When a surface Hf atom (bonded to 6 O, and to O of the adsorbate; 1.5 Å below the adsorbate-free surface's top heavy atom) beside the adsorbed product of the step O-AlMe(OiPr)* + H2O → O-Al(OH)(OiPr)* + CH4 (earlier: AlMe2(OiPr) monomer binds at O-H and loses Me as CH4) on HfO2(-111) (monoclinic, hydroxylated, 2.3 terminal OH nm⁻² + 2.3 bridging OH nm⁻²) (0.76 nm⁻² coverage) is calculated with HSE06 ΔSCF on r2SCAN+rVV10 geometries (remark: its lab check passed, but had no case like this; its calibration, in a metal, may not carry over; the product may have lower forms; less sure for a transition metal in a compound), the Hf 4f7/2 core-level binding energy (CLBE, from the surface's pre-adsorption vacuum level, aligned to one measured peak) is 21.57 eV. When an ordered monolayer of the carboxylic acid C13H10O2 (R-COOH → RCOO* + ½ H2, R = biphenyl-4-yl) on clean Al(111) (3.63 molecules per square nanometre, with 1 in the computational cell) is calculated with rev-vdW-DF2 (remark: not checked against measurements), the bare-surface work function Φ_0 is 4.25 eV. When the gas-phase dissociative electron attachment e⁻ + TiH(iPr)3 → Ti(iPr)3⁻ (rearranged) + H is calculated with ωB97M-V//ωB97X-D3(BJ) (remark: not checked against measurements), the thermochemical threshold at 0 K is 2.32 eV. When an indium–aluminum defect pair (In_Si–Al_Si) in diamond cubic elemental silicon [Fd-3m, No. 227] (M_tot = 0 μ_B at q = 0, M_tot = 1 μ_B at q = -1) is calculated with DD-r2SCAN (remark: such values missed their lab check), the reorganisation energy λ for q = 0, starting at the q = -1 equilibrium geometry is 0.16 eV, the Huang–Rhys factor in charge state 0, starting from the geometry of charge state -1 is 8.3, the ħΩ (charge 0, 0/-1 configuration coordinate) is 20 meV, the reorganisation energy λ for q = -1, starting at the q = 0 equilibrium geometry is 0.22 eV, the Huang–Rhys factor in charge state -1, starting from the geometry of charge state 0 is 8.5 and the ħΩ (charge -1, 0/-1 configuration coordinate) is 26 meV. When the etch step (*O)3SiF + HF(g) + HF(g) → (*O)2SiF2 + *OH + HF(g) (HF breaking the Si-O back bond, with a second HF as the proton's relay; once the site has reacted with 1 HF) on bare α-quartz SiO2(0001), closed by siloxane bridges (1.44 nm² cell) is calculated with transition-state theory on rev-vdW-DF2//r2SCAN+rVV10 (remark: r2SCAN+rVV10 missed its lab check on barriers; the products lie above the transition state), the log10(k/s⁻¹) for barrier crossing from the adsorbed state at 25 °C is 0.8, the log10(k/s⁻¹) for barrier crossing from the adsorbed state at 250 °C is 5.2 and the log10(k/s⁻¹) for barrier crossing from the adsorbed state at 600 °C is 7.4. When Ta(NtBu)(NEt2)3 adsorbed on bare AlN(10-10) (not dissociated, surface concentration 0.59E14 cm-2) is calculated with HSE06-D3//r2SCAN+rVV10 (remark: not checked against measurements; partly dissociated, with a bond stretched by over 18%), the E_slab+ads − E_slab − E_ads,free is -5.16 eV. We ran HSE06 on r2SCAN geometries on an O atom (bonded to 1 In and 3 Zn at 1.88 to 2.22 Å) in amorphous In-Zn mixed oxide with a molar In-to-Zn ratio of 1:5 (defect-free quenched configuration #6) (remark: such values missed their lab check; a learned potential made the glass; the sign means little, as η is near 1) and found that its C_Q(¹⁷O) is 1.30 MHz. We ran LAK on r2SCAN geometries on heavily vanadium-doped ZnO (P63mc, 2.78% of the zinc replaced, 1.2×10²¹ dopant atoms/cm³) (periodic dopants in charge state q = 0, undoped lattice parameters from r2SCAN, w/o SOC) (remark: not checked against measurements) and found that its percentage contribution of vanadium to the conduction band minimum (CBM) is 1.0 % and its CB edge exchange splitting (minority spin minus majority spin) is 0.015 eV. When the reaction Al(EtCp)I* → Al(EtCp)* + I* on Al-terminated Ni2Al3(10-11) is calculated with r2SCAN+rVV10//rev-vdW-DF2 (remark: this method puts whole depositions too far uphill), the energy of reaction with all species adsorbed separately is -0.31 eV. We ran LAK on r2SCAN geometries on an O atom (neighbours Ga at 1.87 Å (which has 4 O), Ga at 1.92 Å (5 O), In at 2.10 Å (6 O); 2.48 Å from the defect) at an O vacancy (charge +2; the missing O was bonded to 1 In and 2 Ga; nearest metals Ga at 2.1 Å, In at 2.2 Å, Ga at 2.6 Å, Ga at 2.8 Å and In at 3.6 Å) in amorphous In-Ga mixed oxide with a molar In-to-Ga ratio of 2:1 (remark: such values missed their lab check; a learned potential made the glass; includes a lasting rearrangement of the glass) and found that its C_Q(¹⁷O) is 4.92 MHz and its η_Q is 0.34. We ran r²SCAN on a regular Zr-O bond near the interface of amorphous ZrO2 on amorphous Al2O3 (1.3 Å into the amorphous ZrO2 from interface 1, total charge 0, reaction: Zr-O + H2 → Zr-H + H-O) (remark: one path at one site in one model; not checked against measurements) and found that its initial-state energy, E_IS, with the lone neutral site and H2 in the gas phase as the energy zero is 1.14 eV, its transition-state energy relative to the isolated neutral site and gas-phase H2 is 1.52 eV and its energy of the final state with respect to the neutral site plus free H2 is 0.76 eV. We ran r2SCAN+rVV10 on an F atom (bonded to C; one of 3 alike) of intact adsorbed CF3COOH on TiO2(101) (anatase, clean surface) (0.86 nm⁻² coverage) and found that its F–C bond length is 1.33 angstrom and its height z (z = 0 at the top heavy atom of the adsorbate-free surface) is 3.2 angstrom. We ran HSE on interstitial O near the a-HfO2/a-InGa3Zn2O8 interface (amorphous HfO2 layer, 0.7 Å away from interface 1, bonded to 1 oxygen when the charge is +2, and to 2 hafnium and 2 zinc when it is -2) (remark: one site in one model) and found that its net spin moment of the cell at charge -1 is 1 Bohr magnetons, its distance from the O atom to its nearest bonded neighbor, Zn, in the -1 charge state is 1.997 angstrom, its net atomic charge on the O atom from IAO population analysis, charge state -1 is -0.73 e and its highest Hirshfeld atomic spin density, on O, q = -1 is 0.69 Bohr magnetons. We ran harmonic transition-state theory on RPBE//rev-vdW-DF2 on the surface reaction CH3OH(ads) → CH3(ads) + OH(ads) on CH2CHCH2-covered Rh(211) (2.8 CH2CHCH2 per nm²) (slab area 1.07 × 10⁻¹⁴ cm² per cell) and found that its log₁₀(k_−1/s⁻¹), reverse step, per site with θ = 1 for each reacting adsorbate, T = 300 °C is -3.2 and its log10 of the probability of reaction per impinging gas molecule at 300 °C, provided the layer does not block it is -22.0. When an O atom (bonded to 2 In and 2 Zn; 3.54 Å from the defect) at an O vacancy holding one H (charge -1; as H on metal; the missing O was bonded to 2 In and 1 Ga; nearest metals Ga at 1.6 Å, In at 1.7 Å, In at 2.4 Å, Zn at 3.3 Å and Zn at 3.7 Å) in In-Ga-Zn oxide (amorphous, 5:1:6 metal atomic ratio) is calculated with LAK on r2SCAN geometries (remark: such values missed their lab check; a learned potential made the glass; it may ionize in a larger cell; metals trap two of the electrons, and in HSE06 such forms are almost never as stable as charge +1), the C_Q(¹⁷O) is 2.56 MHz. When the transfer of one hydrogen atom from H2O* to the surface, leaving OH*, on Ir(211) initially covered with 1.6 EtCp groups/nm² (slab area 1.82 × 10⁻¹⁴ cm² per cell) is calculated with rev-vdW-DF2 (remark: this method missed its lab check on clean surfaces' barriers), the activation energy from the adsorbed reactant is 0.51 eV and the E_a of the reverse step, with the products adsorbed apart as the reference is 1.25 eV. When a beryllium-for-hafnium substitution in zircon-type hafnium orthosilicate is calculated with HSE, the shortest Be–O bond length, q = -2 is 1.56 angstrom and the off-centre displacement of the Be atom at charge -2 is 1.09 angstrom. When substrate-free 1L 2H-MoS2 with one Nb adatom is calculated with HSE (remark: the same atoms are lower as another defect; such values missed their lab check), the (+1/0) charge transition level above the VBM is 1.19 eV, the (+1/0) charge transition level below the CBM is 1.03 eV, the Fermi-level position of the +1/0 charge-state transition, with the vacuum level as zero is -5.18 eV, the (0/−1) charge transition level above the VBM is 2.48 eV, the (0/−1) charge transition level below the CBM is -0.25 eV and the Fermi-level position of the 0/-1 charge-state transition, with the vacuum level as zero is -3.90 eV. We ran r²SCAN on Ga at the Σ13 (510)[001] symmetric tilt grain boundary in bcc Mo (substituting for Mo 1.3 Å from the boundary plane, one solute atom per 0.76 nm²) (remark: this method missed its lab check) and found that its energy change on moving the solute from a substitutional site in bulk Mo to the segregation site is -0.67 eV. When the sublimation Cd2(C7H14NS2)4(s) → Cd2(C7H14NS2)4(g) (C7H14NS2 has SMILES CC(C)N(C(=S)[S-])C(C)C) (molecular crystal in the P21/c structure, primitive cell of 2 formula units) is calculated with rev-vdW-DF2 (remark: this method missed its lab check on differences between like compounds; this functional's sublimation energies depend on the pseudopotentials), the sublimation energy excluding zero-point and thermal contributions is 267.9 kJ mol⁻¹, the subl. enthalpy (298 K) is 264.9 kJ mol⁻¹, the cohesive energy of the crystal relative to unrelaxed molecules is 276.6 kJ mol⁻¹ and the molecular relaxation energy (gas-phase minimum minus isolated molecule at its crystal geometry) is -8.7 kJ mol⁻¹. We ran r2SCAN+rVV10 on a surface Si atom (bonded to H, Si and 2 Ge; 0.5 Å below the adsorbate-free surface's top heavy atom) beside reacted AsH3 (split into AsH2 (on Si) and H (on Si)) on clean Si0.5Ge0.5(100)-p(2×2) with buckled dimers (0.82 nm⁻² coverage) (remark: one random arrangement of the alloy; other products may be lower) and found that its Si–H bond length is 1.49 angstrom, its length of the Si–Si bond is 2.35 angstrom, its shortest Si–Ge bond length is 2.40 angstrom and its longest Si–Ge bond length is 2.44 angstrom. We ran r2SCAN with HSE06 band edges on Ce on Ti's site in cubic SrTiO3 [Pm-3m] (remark: a further charge may be stable; not checked against measurements) and found that its sole stable charge state is 0.00 e. We ran HSE06 on r2SCAN geometries on SiGe (F-43m) with V on 3.12% of the Ge sites (7.3×10²⁰ cm⁻³) (ordered alloy, periodic array of neutral dopants, at the undoped r2SCAN lattice, no spin-orbit coupling) (remark: not checked against measurements) and found that its valence-band shift ΔE_v relative to the undoped crystal, aligned at the host cores is -0.035 eV, its spectral weight P_Km(k) of the valence band edge state is 88 %, its V-projected weight of the valence-band edge is 9.4 %, its ΔE_C on doping (host-core aligned) is 0.050 eV, its band-unfolding weight of the CBM state is 83 % and its percentage contribution of vanadium to the conduction band minimum (CBM) is 10 %. When one N2 molecule in boron-doped amorphous silica (4 B per 15 Si, Si30B8O72 supercell) is calculated with transition-state theory on r2SCAN on r2SCAN+rVV10 geometries (remark: not checked against measurements; the glass is a bond-switching model; uncertain by an order of magnitude or more; a real film may be far more permeable), the base-10 logarithm of the dilute-gas permeability P in mol/(m s Pa) at 200 °C, median across 5 cells is -25.4, the base-10 logarithm of the dilute-gas permeability P in mol/(m s Pa) at 400 °C, median across 5 cells is -22.1 and the base-10 logarithm of the dilute-gas permeability P in mol/(m s Pa) at 900 °C, median across 5 cells is -18.6. We ran harmonic transition-state theory on optB88-vdW//rev-vdW-DF2 on the reaction Ru(Me-amd)2(CO)2* → Ru(CH3NC(CH3)NCH2)(Me-amd)(CO)2* + H* on Ru(10-15) precovered with 5.9 Al per nm² (1.69 nm² cell, Me-amd: N,N'-dimethylacetamidinate) (remark: the same calculation in rev-vdW-DF2 missed its lab check on clean surfaces' barriers; may be too fast, as any rise to the separated fragments isn't counted) and found that its log10 k_f(200 °C) in s⁻¹ is 6.5, its log10 k_f(300 °C) in s⁻¹ is 7.8, its log10 k_f(400 °C) in s⁻¹ is 8.8 and its log10 γ at 300 °C, γ = reaction probability per gas-surface collision is 0.0. When GaN (10-10) slab with every top Ga bonded to one OH and every top N to one H, after swapping 1.0 OH/nm² for Br (periodic surface cell, 0.99 nm² in area) is calculated with HSE06//r2SCAN+rVV10, the E_VBM − E_vac for the upper half of the slab is -7.37 eV and the LUMO level of the upper half of the slab relative to vacuum is -3.54 eV. We ran LAK on r2SCAN geometries on an H atom (of a hydroxyl; nearest O at 0.989 and 1.68 Å; its O has Zn at 1.99 Å (which has 4 O), Zn at 2.14 Å (5 O), In at 2.26 Å (5 O)) at interstitial H (charge -1; as a hydroxyl; nearest metals Zn at 2.5 Å, Zn at 2.6 Å, Zn at 2.6 Å, Zn at 2.6 Å and In at 2.7 Å) in In-Ga-Zn oxide (amorphous, 1:1:2 metal atomic ratio) (remark: such values missed their lab check, which had only other elements; a learned potential made the glass; it may ionize in a larger cell; metals trap two of the electrons, and in HSE06 such forms are almost never as stable as charge +1; includes a lasting rearrangement of the glass) and found that its ²H C_Q is 0.213 MHz and its η_Q is 0.04. When an O atom (neighbours Ga at 1.88 Å (which has 5 O), Ga at 1.88 Å (4 O), Ga at 1.97 Å (5 O)) in amorphous Ga-Zn mixed oxide with a molar Ga-to-Zn ratio of 5:1 (no defects, quench #1, broadening = 1 eV, energy calibrated to expt. ZnO peak) is calculated with r2SCAN with a full core hole (remark: such values missed their lab check; a learned potential made the glass), the O K-edge absorption onset at a cross section of 0.25 Mb is 532.94 eV, the center of gravity of the O K-edge absorption from 528 to 548 eV is 538.71 eV, the O K-edge XAS peak position (1st of 3 peaks) is 534.6 eV, the E_peak (O K-edge XAS, 2nd of 3 peaks) is 536.7 eV and the O K-edge photoabsorption peak location (no. 3 of 3) is 541.8 eV. When a titanium–gallium defect pair (Ti_Hf–Ga_Hf) in ordered Hf0.5Zr0.5O2 [Pc, No. 7] (ferroelectric orthorhombic phase with alternating (001) planes of Hf and Zr, q = -1) is calculated with r²SCAN, the Bader charge of one O atom 3.2 Å from the defect center is -1.29 e, the average Bader charge of 2 O atoms 3.7 Å from the defect center is -1.33 e, the average Bader charge of 2 O atoms 3.9 Å from the defect center is -1.33 e, the Bader charge of one Hf atom 3.9 Å from the defect center is 2.66 e, the Bader charge of one O atom 4.2 Å from the defect center is -1.29 e and the Bader charge of one Zr atom 5.2 Å from the defect center is 2.67 e. We ran HSE06-D3(BJ)//r2SCAN+rVV10 on the ligand transfer F* + Ga(NMe2)3 → NMe2* + GaF(NMe2)2, which hands NMe2 to a top Al atom (originally bonded to 2 O and 2 F) on amorphous Al2O3 with 7.2 F per nm² (1.11 nm² cell) (remark: not checked against measurements; one patch of a glass that a learned potential made; the surface is metastable, as it has a lower form) and found that its E_ads before reaction (negative = bound) is -2.21 eV, its ΔE (separated reactants → separated products) is 0.19 eV, its E(adsorbed products) − E(separated reactants) is -1.22 eV and its energy of the desorbed gaseous product relative to its adsorbed state is 1.41 eV. We ran RPBE//r2SCAN+rVV10 on the reaction H* + H* → H2(g) (recombinative desorption) at two top atoms that face each other across a trough (Ge-H and Ge-H) on hydrogen-covered germanium (110) surface (slab model with a 1.36 nm² lateral cell) (remark: r2SCAN+rVV10 missed its lab check on barriers) and found that its activation energy is 1.50 eV and its reverse barrier from the adsorbed products is 0.23 eV. We ran PBEsol at r2SCAN's lattice on a silicon–beryllium defect pair (Si_In–Be_In) in zinc blende indium(III) phosphide (charge 0, Cs symmetry, local vibrational mode: the highest of 12 found about its light atoms) (remark: further local modes may be missing; the cell may be too small) and found that its harmonic vibrational frequency (64-site supercell, single k-point) is 482 cm-1.